Computed values

Task: estimate the LDA result for a substitutional Te impurity (TeI) (site 3 of 4) in I (C2) (substituted fraction x = 1/24) (remark: doubtful: it includes the strain energy of another functional's geometry).
Answer: ΔE_sub 0.7 eV

Task: estimate the LDA result for Mg substituting for Cu (MgCu) in KCuH2 (I-42d) (substituted fraction x = 1/8) (remark: doubtful).
Answer: ΔE_sub 1.3 eV